{"compound": "wurtzite GaN", "system": "Os_Ga, charge +1", "method": "r²SCAN", "average Bader charge of 4 N atoms 2.0 Å from the defect center [e]": -1.42, "Bader charge of one N atom 3.1 Å from the defect center [e]": -1.61, "average Bader charge of 3 Ga atoms 3.1 Å from the defect center [e]": 1.61, "average Bader charge of 6 Ga atoms 3.2 Å from the defect center [e]": 1.61, "Bader charge of one Ga atom 3.3 Å from the defect center [e]": 1.61}
{"compound": "clean AlN(10-10) slab", "system": "N atom (bonded to 2 C and Si, and to Al of the surface) of intact adsorbed SiH3(NiPr2), coverage 1.08 per nm²", "method": "r2SCAN on r2SCAN+rVV10 geometries", "remark": "at best metastable, as a reacted form is lower", "N Bader charge (ground state) [e]": -1.56, "final-state partial charge on N from Bader analysis, including the charge of the core hole [e]": -1.35, "adsorbate Bader electron gain in the core-hole state (overstates charge transfer)": 0.17}
{"compound": "amorphous HfO2 surface with OH at an areal density of 6.7 nm⁻²", "system": "N atom (in C12H33HfN4; bonded to 2 C and Hf; one of 3 alike) of reacted Hf(NEtMe)4 (turned into C12H33HfN4 (with H from the slab, on O)), coverage 0.42 per nm²", "method": "r2SCAN on r2SCAN+rVV10 geometries", "remark": "one small patch, and a learned potential made the glass; other products may be lower", "N Bader charge (ground state) [e]": -1.29, "final-state partial charge on N from Bader analysis, including the charge of the core hole [e]": -1.20, "adsorbate Bader electron gain in the core-hole state (overstates charge transfer)": 0.10, "full span of initial-state N 1s XPS shifts within the set of like atoms (highest − lowest) [eV]": 0.19}
{"compound": "amorphous InGaZnO4 surface with OH at an areal density of 6.9 nm⁻²", "system": "N atom (in C6H19N3OTa; bonded to 2 C and Ta; one of 2 alike) of the adsorbed product of the step O-Ta(NMe2)4* + H2O → O-Ta(NMe2)3(OH)* + HNMe2 (earlier: Ta(NMe2)5 binds at O-H and loses NMe2 as HNMe2), coverage 0.86 per nm²", "method": "r2SCAN on r2SCAN+rVV10 geometries", "remark": "one small patch, and a learned potential made the glass; the surface is metastable, as it has a lower form; the product may have lower forms", "N Bader charge (ground state) [e]": -1.25, "final-state partial charge on N from Bader analysis, including the charge of the core hole [e]": -1.18, "adsorbate Bader electron gain in the core-hole state (overstates charge transfer)": 0.18, "full span of initial-state N 1s XPS shifts within the set of like atoms (highest − lowest) [eV]": 0.10}
{"compound": "unpassivated silicon (100) in the p(2×2) tilted-dimer structure", "system": "N atom (in C4H10N; bonded to 2 C, and to Si of the surface) of reacted Ta(NtBu)(NEt2)3 (split into C12H29N3Ta (on Si) and C4H10N (on Si)), coverage 0.42 per nm²", "method": "r2SCAN on r2SCAN+rVV10 geometries", "remark": "other products may be lower", "N Bader charge (ground state) [e]": -1.56, "final-state partial charge on N from Bader analysis, including the charge of the core hole [e]": -1.35, "adsorbate Bader electron gain in the core-hole state (overstates charge transfer)": 0.19}
{"compound": "β-Si3N4(10-10) with 4.5 NH2 and 4.5 NH per nm²", "system": "surface N atom (bonded to 3 H and Si; donating 2 H bonds to N, donating an H bond to O; level with the adsorbate-free surface's top heavy atom) beside reacted acetylacetone (enol) (split into C5H7O2 (with no bond to the surface) and H (on N)), coverage 0.76 per nm²", "method": "r2SCAN on r2SCAN+rVV10 geometries", "remark": "other products may be lower", "N Bader charge (ground state) [e]": -1.60, "final-state partial charge on N from Bader analysis, including the charge of the core hole [e]": -1.54}